Zr on Al's site near the interface of amorphous ZrO2 on amorphous Al2O3 (1.0 Å into the amorphous Al2O3 from interface 1, at a site bonded to 5 O) was studied in TASK (remark: one site in one model; not converged with the cell's size; the same calculation in HSE06 missed its lab check), where its defect level (+1/-1) above E_V of a-ZrO2 equals 4.21 eV.